Simulation summary

Calculations on rhombohedral MgNiO₂ (R3̄m) with DFT (PBEsol) yield a maximum local spin moment of 1.527 Bohr magnetons.
As measured, NiO (Fm-3m) has an ordered moment of 1.77 μB (for Ni). Calculations on NiO (Fm-3m) with DFT (PBEsol) (remark: not the ground state) yield a N(E) within ~0.2 eV of EF of 0.874 states/eV per atom, a spin polarization near the Fermi level of -20.50 % and a maximum local spin moment of 0.954 Bohr magnetons.
With DFT (PBEsol), we obtain for neutral interstitial hydrogen in C15 Laves phase TaV₂ (24-atom supercell) a N(E) within ~0.4 eV of EF of 1.196 states/eV per atom.
Calculations on monoclinic CdPbSnS₃ (Pm) with DFT (PBE) (remark: doubtful: the gap is so narrow that the bands may be inverted) yield an orientationally averaged effective hole mass (harmonic average) of 0.129 mₑ.
Calculations on tetragonal TiRuGe(001) (P4/nmm) (6.1-Å-thick slab) with DFT (PBEsol) (remark: doubtful) yield a N(E) within ~0.2 eV of EF of 0.249 states/eV per atom.
Calculations on tetragonal NaLaHfZrO₆ (I4̄) with DFT (PBE) yield a formation enthalpy of -3.21 eV per atom.
With DFT (PBE), we obtain for a substitutional aluminum impurity at the gallium site in rhombohedral Sc₂InGaO₆ (R3) (substitution level 1/4) a theoretical largest gap near EF of 3.398 eV and a theoretical HOMO-LUMO energy gap ΔEHL of 3.398 eV.
Calculations on a substitutional gold impurity at the magnesium site (site 3 of 3) in hexagonal Mg₂ZnO₃ (P6̄m2) (substitution level 1/16) with DFT (PBEsol) yield a net spin magnetisation per cell of 1 Bohr magnetons and a maximum local spin moment of 0.424 Bohr magnetons.
Calculations on orthorhombic MgCd₂ZnTe₄ (Amm2) with DFT (PBEsol) yield a theoretical largest gap near EF of 0.956 eV and a theoretical HOMO-LUMO energy gap ΔEHL of 0.956 eV.
With DFT (PBEsol), we obtain for Al substituting for Si (next to 6 Co, 1 Ru and 6 Si) in RuCo3Si4 (R3) (6.25% Al) a net spin magnetisation per cell of 3.906 Bohr magnetons and a maximum local spin moment of 0.308 Bohr magnetons.
With RPBE, we obtain for FePTe3 (C2/m) (remark: doubtful) a N(E) within ~0.2 eV of EF of 0.680 states/eV per atom.
Experiment gives bulk HfO2 (phase not stated) a smallest direct gap of 5.9 eV. With DFT (PBE), we obtain for tetragonal HfO₂(100) (7.2-Å-thick slab) a theoretical Eg^dir of 3.889 eV.
With hybrid DFT (HSE06), we obtain for tetragonal Na₂Ag₂TeSe (P4mm) a theoretical band gap Eg of 1.01 eV.
With PET-MAD-S 1.6 (machine-learned potential), we obtain for tetragonal Mg₂CaSn₂S₅ (I4/mmm) an average volume per atom of 21.9 Å³ per atom.
Calculations on a substitutional lithium impurity at the copper site (7-fold site) in monoclinic Cu₃Se₂ (Cm) (substitution level 1/18) with DFT (PBEsol) yield a N(E) within ~0.4 eV of EF of 0.554 states/eV per atom.
Calculations on a (110)-oriented slab of InAs (roughly 9 angstroms thick) with PBE0@PBE yield a CBM depth below vacuum of 3.53 eV.
Calculations on monoclinic GeSi₂O₆ (C2) with DFT (r2SCAN) yield a theoretical largest gap near EF of 5.447 eV and a theoretical HOMO-LUMO energy gap ΔEHL of 5.447 eV.
Calculations on Y2Sc2AlInN6 (C2) with DFT (PBEsol) yield an orientationally averaged effective hole mass (harmonic average) of 0.939 mₑ and an alloy formation enthalpy from the Imm2 parent compounds YScInN₃ and YScAlN₃ of 3.906 meV/atom.
With DFT (PBE), we obtain for a nanosheet of Ga₈TeSe₃S₄ (remark: doubtful) a CBM depth below vacuum of 3.87 eV.
Calculations on a nanosheet of monoclinic InGa₅Te₅Se (Cm) (1-layer) with DFT (LDA) (remark: doubtful: it includes the strain energy of another functional's geometry) yield a formation enthalpy of -0.28 eV per atom.
Calculations on tetragonal WMo₃(110) (P4/mmm) (4.5-Å-thick slab) with DFT (PBE) yield a surface energy γ of 2.80 J/m2.
With PBE+D3(BJ), we obtain for a neutral H vacancy (site 2 of 2) in a sheet of CaH4CdO4 (20-atom cell, from the pure elements) (remark: doubtful: it includes the strain energy of another functional's geometry) a defect formation energy of 2.98 eV.
With DFT (PBE), we obtain for the (11-20) surface of PtAuIn4 (R-3m) (7.0 Å film) an average distance from each atom to its closest neighbor of 2.790 Å, a vertical distance between the film's topmost and bottommost nuclei of 5.065 Å and a smallest interatomic separation of 2.729 Å.
Calculations on a substitutional magnesium impurity at the antimony site in rhombohedral ScGeSbTe₄ (R3m) (substitution level 1/4) with DFT (PBE) yield a N(E) within ~0.4 eV of EF of 0.131 states/eV per atom.